{"formula": "Ca3S2Se", "sg": "P-3m1", "xc": "PET-MAD-S 1.6 (machine-learned potential)", "remark": "without LO-TO splitting", "highest zone-center phonon [cm-1]": 316}
{"formula": "Na₂TaBiO₆", "sg": "R3", "case": "at 2 GPa", "xc": "DFT-PBEsol", "remark": "without LO-TO splitting", "highest zone-center phonon [cm-1]": 816}
{"formula": "ε-titanium(II) oxide", "xc": "DFT-PBEsol", "remark": "without LO-TO splitting", "highest zone-center phonon [cm-1]": 590}
{"formula": "BaPdGe₃", "sg": "I4mm", "case": "-2% uniaxial strain along [110]", "xc": "DFT-PBEsol", "remark": "without LO-TO splitting", "highest zone-center phonon [cm-1]": 209}
{"formula": "Cd₅Hg₂S₆Se", "sg": "Imm2", "xc": "DFT-r2SCAN", "remark": "without LO-TO splitting", "highest zone-center phonon [cm-1]": 286}
{"formula": "Ta₂TiMoP₄", "sg": "P3m1", "xc": "DFT-PBEsol", "remark": "without LO-TO splitting", "highest zone-center phonon [cm-1]": 416}
{"formula": "Cd₃Zn₄Se₇", "sg": "R3m", "case": "+2% biaxial strain in the (0001) plane", "xc": "Stillinger-Weber (force field)", "remark": "without LO-TO splitting", "highest zone-center phonon [cm-1]": 315}
{"formula": "LaCaNi₄In₂", "sg": "P6̄m2", "xc": "DFT-HSE06", "remark": "without LO-TO splitting", "highest zone-center phonon [cm-1]": 217}
{"formula": "HgScAu₂Si₂", "sg": "P6̄m2", "xc": "DFT-PBEsol", "remark": "without LO-TO splitting", "highest zone-center phonon [cm-1]": 336}
{"formula": "CoAl₃", "sg": "Cmcm", "xc": "EAM (force field)", "remark": "without LO-TO splitting", "highest zone-center phonon [cm-1]": 316}
{"formula": "Si₃C₂", "sg": "Cm", "case": "+0.8% biaxial strain in the (001) plane", "xc": "PET-OMAD-S (machine-learned potential)", "remark": "without LO-TO splitting", "highest zone-center phonon [cm-1]": 980}
{"formula": "SrYGa", "sg": "I4/mmm", "xc": "DFT-PBEsol", "remark": "without LO-TO splitting", "highest zone-center phonon [cm-1]": 174}
{"formula": "PtGeSe", "sg": "Pca2₁", "xc": "DFT-PBEsol", "remark": "without LO-TO splitting", "highest zone-center phonon [cm-1]": 257}
{"formula": "B₂NP", "sg": "P3m1", "case": "+2% biaxial strain in the (10-10) plane", "xc": "N12", "remark": "without LO-TO splitting", "highest zone-center phonon [cm-1]": 911}
{"formula": "Sc₂Ni₂Ge", "sg": "Immm", "case": "+1% biaxial strain in the (010) plane", "xc": "PET-OMAD-S (machine-learned potential)", "remark": "without LO-TO splitting", "highest zone-center phonon [cm-1]": 271}
{"formula": "Hg4ZnS5", "sg": "I-4m2", "case": "+1% uniaxial strain along [100], other dimensions held", "xc": "PET-OMAD-S (machine-learned potential)", "remark": "without LO-TO splitting", "highest zone-center phonon [cm-1]": 277}